Task: estimate the PBEsol result for a neutral N vacancy (site 2 of 6) in Ga2AlN3 [P3m1] (48-atom cell, from the pure elements).
Answer: formation energy 5.69 eV